Formula & Space group & Method & Result \\
\hline
BiSr$_6$Se$_4$ & Cmcm & r²SCAN+rVV10 & average Bader charge of Sr 1.42 e; average Bader charge of Bi -2.04 e; average Bader charge of Se -1.53 e \\
ZrMg$_2$Sc$_3$ & P4/mmm & r2SCAN & optical reflectivity R at 450 nm 54 %; optical reflectivity R at 550 nm 53 %; optical reflectivity R at 633 nm 58 %; optical reflectivity R at 650 nm 59 % \\
AuRh$_2$La$_2$Si$_3$ & Amm2 & r2SCAN & incompressibility 126 GPa \\
LuOs3B2 & P6/mmm & r2SCAN & wavelength of the dip in R(λ) 460 nm; reflectance at the local minimum of the reflection spectrum 39 % \\
BaSbF$_7$ & P2$_1$/c & r2SCAN & effective mass of electrons 0.91 m₀ \\
SrAl4O7 & C2/c & r2SCAN & stiffness matrix element C$_{46}$ 5.1 GPa \\
InTi$_3$B & Pm$\bar{3}$m & r2SCAN & real permittivity ε′ at 633 nm 18; imaginary part of the dielectric function at 633 nm 24 \\
Bi2ZrS5 & Cmcm & r2SCAN & r²SCAN bandgap excluding SOC 1.41 eV \\
VBaLiF$_6$ & C2 & r²SCAN+U & hole eff. mass (17° from [10$\bar{1}$]) 42 m₀ \\
In$_2$Ra$_2$O$_5$ & Ima2 & r2SCAN & mean atomic volume 17.8 Å³/atom \\
CdSrTl$_2$Cl$_6$ & R$\bar{3}$ & r²SCAN+rVV10 shifted to the HSE06 gap & n$_o$(589 nm) 1.91; n$_c$(589 nm) 1.88 \\
Cd$_2$CaO$_3$ & P$\bar{3}$m1 & r2SCAN & ΔH$_f$ -1.92 eV/atom \\
Zr$_2$N & R$\bar{3}$m & HSE06 & calculated E$_g$ 0.00 eV \\
In$_3$LaTe$_4$ & R$\bar{3}$m & r²SCAN+rVV10 & PDOS(E$_F$) of lanthanum 5d orbitals per eV per atom of La 0.099; PDOS(E$_F$) of lanthanum 4f orbitals per eV per atom of La 0.013; PDOS(E$_F$) of indium 5s orbitals per eV per atom of In 0.19; PDOS(E$_F$) of indium 5p orbitals per eV per atom of In 0.11; PDOS(E$_F$) of tellurium 5s orbitals per eV per atom of Te 0.006; PDOS(E$_F$) of tellurium 5p orbitals per eV per atom of Te 0.13 \\
Ti$_2$Ho$_2$O$_5$S$_2$ & I4/mmm & r2SCAN & effective mass of electrons 0.92 m₀ \\
ScRhB4 & Cmmm & r2SCAN & average Bader charge of Sc 1.73 e; average Bader charge of Rh -0.17 e; average Bader charge of B -0.39 e \\
ScTi2SnC & P4/mmm & r2SCAN & magnetisation μ$_{0M}$ 0.11 T; spin polarization at E$_F$ 19 % \\
FeGeF$_4$ & Pmn2$_1$ & r²SCAN+U shifted to the HSE06 gap & long-wavelength index of refraction 1.65; electronic contribution to the dielectric constant 2.72; refractive index at 589 nm 1.68; long-wavelength birefringence 0.022; 589 nm birefringence 0.019; Abbe number (ν$_d$) 32 \\
Al$_3$Ta$_5$ & Cmmm & r2SCAN & 5d-projected electron count per Ta site in the occupied bands 4.1; E$_F$-referenced center of mass of the occupied Ta 5d partial DOS -2.04 eV; 3p-projected electron count per Al site in the occupied bands 2.3; E$_F$-referenced center of mass of the occupied Al 3p partial DOS -3.23 eV \\
YTaO2(TeO3)2 & Cmce & r2SCAN & zz component of the Y electric-field-gradient tensor in its principal axis system 2.71 ×10²¹ V/m²; η of the EFG at Y 0.41; zz component of the Ta electric-field-gradient tensor in its principal axis system 27.5 ×10²¹ V/m²; η of the EFG at Ta 0.13; Ta NQCC (absolute value) 2110 MHz; Ta NQR frequency ν$_{NQR}$ (highest line) 451 MHz \\
Ag$_2$CuLa$_2$ & Amm2 & r2SCAN & distance between the nearest copper and silver atoms 2.64 Å; distance between the nearest lanthanum and copper atoms 3.09 Å; distance between the nearest lanthanum and silver atoms 3.12 Å \\
TiCaF$_5$ & C2/c & r²SCAN+U & Ti NQCC (absolute value) 21.0 MHz; Ti NQR frequency ν$_{NQR}$ (highest line) 4.17 MHz \\
NaLiPaTe3 & No. 63 & r²SCAN+rVV10 & calculated E$_g$ 0.82 eV \\
Ce$_2$CmO$_6$ & P$\bar{3}$m1 & r2SCAN & nearest-neighbour distance d(Cm–O) 2.34 Å; distance between the nearest cerium and oxygen atoms 2.35 Å \\